[HSEsol] GaN, (110)-oriented film, thickness t ≈ 8 Å: VBM depth below vacuum = 5.09 eV
[BEEF-vdW] monoclinic CsTiTe₂ (C2/c, #15), (001) slab, 11.8 Å thin film: VBM depth below vacuum = 4.23 eV
[PBEsol] ThS2 (Fm-3m), (110) surface, 11.7 Å film: VBM depth below vacuum = 4.72 eV
[r2SCAN+D3(BJ)] monoclinic HfSnS₄ (P2₁/m, #11), 2D slab, 1 monolayer: VBM depth below vacuum = 6.90 eV
[r²SCAN] tetragonal Li₂TlAsS₄ (I4̄2m, #121), (100) slab, 9.9 Å thin film: VBM depth below vacuum = 6.20 eV
[optPBE-vdW] tetragonal SrH₄N₂ (I4₁/amd, #141), (001) slab, 5.5 Å thin film: VBM depth below vacuum = 4.01 eV
[r²SCAN] SrCo₄Ge₆, (001)-oriented film, ~8 Å thick, indexed on the ordered crystal's axes, outermost Ge replaced by Si: VBM depth below vacuum = 4.33 eV
[HSE06] monoclinic BaScAuS₃ (P2₁/m, #11), (010) slab, 3.9 Å thin film: VBM depth below vacuum = 5.89 eV
[EV93] monoclinic Rb₂Li₂PbO₄ (C2/m, #12), (010) slab, 3.4 Å thin film: VBM depth below vacuum = 3.27 eV
[MVS] TlCuS (P4/nmm), sheet, 1 layer: VBM depth below vacuum = 3.75 eV
[HSE06] SrAgBi (P63mc), (11-20) surface, 4.9 Å film: VBM depth below vacuum = 3.68 eV
[r²SCAN] KScSe2 (R3m), (11-20) surface, 5.9 Å film: VBM depth below vacuum = 4.50 eV
[r²SCAN] orthorhombic Cd₂OS (Cmc2₁, #36), (110) slab, 10.5 Å thin film (remark: doubtful: the cells may differ in a second way, such as a distortion that only some of them made, so their differences needn't come from the stated change): VBM depth below vacuum = 5.88 eV
[SCAN] cubic TlCl (Fm3̄m, #225), (110) slab, 11.2 Å thin film: VBM depth below vacuum = 5.65 eV
[HSE03] hexagonal CsSnBi (P6₃mc, #186), (101̄0) slab, 4.0 Å thin film: VBM depth below vacuum = 4.01 eV
[r2SCAN+D3(BJ)-ATM] triclinic PdSe₆I₂ (P1̄, #2), 2D slab, 3-layer-thick film: VBM depth below vacuum = 5.68 eV
[r²SCAN] K2CuO2 (I4/mmm), (110) surface, 10.9 Å film: VBM depth below vacuum = 3.62 eV
[HSE06] Al₂BAs₃, (010)-oriented film, ~11 Å thick, indexed on the ordered crystal's axes: VBM depth below vacuum = 5.05 eV
[PBEsol] tetragonal BaZnSe₂ (P4₂/m, #84), (101) slab, 12.8 Å thin film: VBM depth below vacuum = 5.33 eV
[r²SCAN] tetragonal Li₂GeF₆ (P4₂/mnm, #136), (101) slab, 8.1 Å thin film: VBM depth below vacuum = 9.34 eV
[WC] hexagonal InBi (P6₃mc, #186), (112̄0) slab, 9.5 Å thin film: VBM depth below vacuum = 4.25 eV
[vdW-DF-cx] AuCoF₆, rhodium at the cobalt position (Rh_Co) in a sheet, 1 of 4 replaced: VBM depth below vacuum = 7.64 eV
[r2SCAN+rVV10] tetragonal Cd₂GeSe₄ (I4̄2m, #121), (101) slab, 5.2 Å thin film: VBM depth below vacuum = 6.17 eV
[LDA] ZrTeS₄, 2D slab: VBM depth below vacuum = 6.31 eV